With r2SCAN+rVV10//rev-vdW-DF2, we obtain for the reaction Zr(CH3O)(MeCp)2* → Zr(MeCp)2* + CH3O* on Si-terminated ZrSi2(021) (axes c < a < b) (remark: this method puts whole depositions too far uphill) a reaction energy with each species adsorbed separately of -0.65 eV.
Calculations on the ligand transfer O* + CF4 → O-CF3* + F*, which hands F to a top Y atom (originally bonded to 5 O) on clean bixbyite Y2O3(111) (1.94 nm² surface cell) with ωB97M-V//r2SCAN+rVV10 (remark: not checked against measurements; the ligand ends on another atom) yield a reaction energy relative to the separated reactants of -3.47 eV.
With RPBE//rev-vdW-DF2, we obtain for the surface reaction CH4_ads → CH3_ads + H_ads on single-crystal Ir(100) (remark: not checked against measurements) a reaction energy with each species adsorbed separately of 0.02 eV.
With r2SCAN+rVV10//rev-vdW-DF2, we obtain for the reaction CH3O* → CH3* + O* on Al-terminated NiAl(100) (remark: not checked against measurements) a reaction energy with each species adsorbed separately of -1.27 eV.
Calculations on the etch step *Al + *NH2 + HBr(g) → *Al-Br + NH3(g) (HBr turning NH2 into NH3; once the site has reacted with 1 HBr) on (10-10) surface of AlN with one OH bonded to each outermost aluminum atom and one H to each outermost nitrogen atom (0.93 nm² surface cell) with RPBE//r2SCAN+rVV10 (remark: not checked against measurements; the surface is metastable, as it has a lower form) yield a ΔE (separated reactants → separated products) of 0.48 eV.
With RPBE//rev-vdW-DF2, we obtain for C–SiH3 bond scission in cyclo[C(CH2CH3)(SiH3)CHCHCHCH]* giving (EtCp)* + SiH3* on Ni/Si-terminated NiSi(010) (lattice axes b < a < c) (remark: not checked against measurements; a pose with a barely broken bond is lower) a reaction energy with each species adsorbed separately of -0.32 eV.
With r2SCAN+rVV10//rev-vdW-DF2, we obtain for the reaction (EtCp)* → cyclo[C(CHCH3)CHCHCHCH]* + H* on Al-terminated Ni2Al3(10-11) (remark: not checked against measurements) a reaction energy with each species adsorbed separately of -0.39 eV.
With optB88-vdW//rev-vdW-DF2, we obtain for *SiCl2CH3 → *SiClCH3 + *Cl on the Co/Si-terminated CoSi2(110) facet (remark: not checked against measurements) a reaction energy with each species adsorbed separately of 0.02 eV.
Calculations on the etch step *OH + *OH → *O + H2O(g) (H2O forming from OH and a neighbouring OH; once the site has reacted with 2 HCl) on clean a-Al2O3 surface (O site with starting neighbours H 0.97 Å, Al 1.85 Å, Al 1.88 Å, Al 2.40 Å, the 0.97 Å bond being cleaved, cell area 1.11 nm²) with RPBE//r2SCAN+rVV10 (remark: not checked against measurements; one patch of a glass that a learned potential made; the initial surface may have a lower form) yield a rxn energy (to sep. products) of 2.03 eV and a ΔE_rxn to the adsorbed (pre-desorption) products of 1.17 eV.
Calculations on the surface reaction CH3C(CH2)2NH2_ads → CH3C(CH)(CH2)NH2_ads + H_ads on single-crystal Pt(111) with RPBE//rev-vdW-DF2 (remark: not checked against measurements) yield a reaction energy with each species adsorbed separately of 0.79 eV.
Calculations on the reaction Hf(MeCp)2(CH3)* → Hf(MeCp)2* + CH3* on Hf/N-terminated HfN(100) with r2SCAN+rVV10//rev-vdW-DF2 (remark: this method puts whole depositions too far uphill) yield a reaction energy with each species adsorbed separately of -0.16 eV.
With r2SCAN+rVV10, we obtain for the reaction F* + H* → HF(g) (recombinative desorption) at two neighbouring top atoms (Ge-F and Ge-H) on otherwise H-terminated Ge(111) (1.25 nm² surface cell) (remark: not checked against measurements) a net reaction energy to the desorbed, separated products of 2.07 eV, a reaction energy with products still adsorbed of 1.67 eV and an energy cost of desorbing the gaseous product from the surface of 0.40 eV.
With HSE06-D3(BJ)//r2SCAN+rVV10, we obtain for the reaction PH2* + H* → PH* + H2(g) (elimination from an adsorbed fragment; the group's H leaves with the other site's H, and its P atom bonds to that site) at two bonded surface atoms (Ga-PH2 and As-H) on otherwise clean GaAs(110) (1.35 nm² cell) (remark: not checked against measurements) a net reaction energy to the desorbed, separated products of 0.90 eV, a reaction energy with products still adsorbed of 0.81 eV and an energy cost of desorbing the gaseous product from the surface of 0.09 eV.
With RPBE//r2SCAN+rVV10, we obtain for the etch step (*Ge)(*GeH)(*Si)SiH + F2(g) → (*Ge)(*GeH)SiHF + *SiF (F2 breaking the Si-Si back bond) on Si0.5Ge0.5(100)(2×1) with two H per dimer (one on each atom) (reacting Si initially bonded to H (1.49 Å), Si (2.36 Å), Ge (2.40 Å) and Ge (2.45 Å), breaking the 2.36 Å bond, cell area 1.22 nm²) (remark: not checked against measurements; one random arrangement of the alloy) a product energy relative to the separated reactants of -6.18 eV.
Calculations on the bond-breaking step HCOOH* → HCOO* + hydrogen adatom on ruthenium (10-15) with a preadsorbed C2H5 density of 5.9 nm⁻² (surface cell area 1.35 nm²) with r2SCAN+rVV10//rev-vdW-DF2 (remark: not checked against measurements; the layer rearranges into a higher form than its reference, and a lower one may exist; the layer rearranges into a lower form than its reference; the layer has a lower arrangement that the search missed; the search may have missed a lower arrangement of the layer) yield a reaction energy with each species adsorbed separately of -1.38 eV.
Calculations on the reaction CH3OH* → CH2OH* + H* on Rh(211) precovered with 1.7 (MeCp) per nm² (1.78 nm² cell) with RPBE//rev-vdW-DF2 (remark: not checked against measurements; the layer has a lower arrangement that the search missed) yield a reaction energy with each species adsorbed separately of -0.11 eV.
With RPBE//r2SCAN+rVV10, we obtain for the reaction O-SiMe2(NMe2)* + O → O-SiOMe(NMe2)* + Me (ligand's substitution by a radical; following O-H* + SiMe2(NMe2)2 → O-SiMe2(NMe2)* + HNMe2; the grafted Si is bonded to one O of the surface) on hydroxylated α-cristobalite SiO2(101) (single silanols, 4.9 OH/nm²) (1.63 nm² supercell) (remark: not checked against measurements) a ΔE_rxn (separated reactants → separated products) of -2.09 eV.
With r2SCAN+rVV10, we obtain for the reaction Se-Se + HF → Se-F + H-Se of one molecule with one Se-Se bond in amorphous-phase As2Se3 (single bond picked as typical, 2.33 Å, attacked Se with Se/As neighbour counts 1/1, leaving Se with Se/As counts 1/1, angle 103° to the bond) (remark: this method missed its lab check on reaction energies; a learned potential made the glass) an energy change on reaction, starting from the free gas and the gas-free glass (negative when favoured) of 1.42 eV.
With r2SCAN+rVV10//rev-vdW-DF2, we obtain for the reaction Si3H8* → SiH3SiH2* + SiH3* on Co/Si-terminated CoSi(100) precovered with 1.9 (EtCp) per nm² (surface cell area 1.56 nm²) (remark: not checked against measurements; it may split as it lands; the slab's lower magnetic state isn't used) a reaction energy with each species adsorbed separately of -1.12 eV.
With RPBE//rev-vdW-DF2, we obtain for HI* + O* → OH* + I* on Mo(110) predosed to 10.7 O per nm² (surface cell area 1.12 nm²) (remark: not checked against measurements; the layer has a lower arrangement that the search missed) a reaction energy with each species adsorbed separately of -0.97 eV.
Calculations on the reaction C2H5* → H* + C2H4(g) (β-hydride elimination; the group's β H atom goes to a surface Sb atom that is three or more bonds from its site) at two bonded surface atoms (In-C2H5 and bare Sb) on otherwise clean InSb(110) (1.80 nm² cell) with r2SCAN+rVV10 (remark: not checked against measurements; the initial surface has a lower form) yield a net reaction energy to the desorbed, separated products of 1.59 eV, a reaction energy to the separated products at the best site found of 1.26 eV and a reaction energy with products still adsorbed of 1.38 eV.
With ωB97M-V//r2SCAN+rVV10, we obtain for the reaction O-H* + O-Zr(C5H5)(NMe2)2* → (O)2Zr(C5H5)(NMe2)* + HNMe2 (later ligand exchange; following O-H* + ZrCp(NMe2)3 → O-Zr(C5H5)(NMe2)2* + HNMe2; the grafted Zr is bonded to one O and one OH of the surface) on hydroxylated h-La2O3(0001) with 10.0 OH/nm² (1.20 nm² surface cell) (remark: not checked against measurements; may be largely strain; other bonds change too) a net reaction energy to the desorbed, separated products of 0.59 eV, a reaction energy with products still adsorbed of -0.18 eV and an energy cost of desorbing the gaseous product from the surface of 0.77 eV.
Calculations on the reaction InCl3(g) → InCl2* + Cl* (dissociative adsorption) at the two atoms of one dimer (bare Si and bare Si) on Si(001)-(2×1):Cl surface, apart from the reacting sites (2.36 nm² surface cell) with HSE06-D3(BJ)//r2SCAN+rVV10 with a ωB97M-V cluster correction (remark: not checked against measurements) yield a reaction energy from separated reactants to product of -3.00 eV.
Calculations on the elementary step SiHOCH(CH3)2* → CH3CH(CH3)O* + SiH* on Ti5Si3(0001) with mixed Si/Ti termination with RPBE//rev-vdW-DF2 (remark: not checked against measurements; the program warned about an electronic state) yield a reaction energy with each species adsorbed separately of -0.60 eV.